Computed values

Formula & Space group & Case & Theory & Remark & Result \\
\hline
Hf3V8Mo & Cm & neutral vacant Hf site (Va(Hf)) (next to 3 Hf, 1 Mo and 12 V), 36-atom simulation cell & r2SCAN+SOC & - & density of states N(E) averaged over approximately EF ± 0.4 eV 1.304 states/eV per atom \\
Mg6Rh2Pt & P-3m1 & substitutional Ir impurity at the Pt site (Ir(Pt)), 1 out of 4 & r2SCAN+SOC & - & density of states N(E) averaged over approximately EF ± 0.4 eV 0.289 states/eV per atom \\
YRu2CP & Cmcm & - & r²SCAN & - & volume per atom 14.6 A^3/atom \\
Zr4NbC4 & - & film with its surfaces parallel to the (001) planes, approximately 9 Å thick, indexed in the unit cell of the ordered structure & HSEsol & doubtful: this k-mesh is coarse for a metal & work function φ 3.45 eV \\
HfMoGe (1 0 0) & Pnma & film 10.4 angstroms in thickness & r2SCAN+SOC & - & density of states N(E) averaged over approximately EF ± 0.2 eV 0.555 states/eV per atom \\
V8Au (1 0 1) & I4/mmm & film 11.6 angstroms in thickness & MS0 & doubtful: it includes the strain energy of another functional's geometry & γ_surf 2.77 J/m2 \\
Zr3NbN3 (0 0 1) & Cmcm & film 11.5 angstroms in thickness & GGA-PBEsol & - & density of states N(E) averaged over approximately EF ± 0.2 eV 0.536 states/eV per atom \\
NaPbIrH6 (1 1 0) & F-43m & film 7.8 angstroms in thickness & r²SCAN & - & theoretical band-gap energy 2.21 eV \\
Ta2NbMoSe8 & P-6m2 & neutral Mo-on-Ta antisite (Mo(Ta)), 36-atom host supercell, chemical potentials taken from the elemental phases & r²SCAN & doubtful: it includes the strain energy of another functional's geometry & defect formation energy 0.54 eV \\
TaCo2Ni & P4/mmm & neutral Ni-on-Ta antisite (Ni(Ta)), 32-atom host supercell, chemical potentials taken from the elemental phases & BEEF-vdW & doubtful: it includes the strain energy of another functional's geometry & defect formation energy 1.78 eV \\
InGa3Se3S & - & two-dimensional crystal & GGA-PBEsol & - & ionization energy 5.93 eV \\
Ba2LaTi2O7 & I4/mmm & neutral vacant Ba site (Va(Ba)), 24-atom host supercell, chemical potentials taken from the elemental phases & MACE-MPA-0 (machine-learned potential) & - & defect formation energy 2.14 eV \\